Calculated properties

At the DFT-r2SCAN level, Pt migration by the interstitial mechanism in rutile GeO2 [P42/mnm] (path: the lowest for long-range travel along one line, charge +2) (remark: a rival form or path lies close; it may have changed its form; not checked against measurements) shows a migration barrier at -2% biaxial strain in the (001) plane of 2.005 eV.
At the DFT-r2SCAN level, interstitial sulfur diffusion in baddeleyite (ZrO2) (path: the lowest for long-range travel within one plane, charge +2) (remark: a rival form or path lies close; it may have changed its form; not checked against measurements) shows a migration barrier at -2% biaxial strain in the (001) plane of 2.439 eV.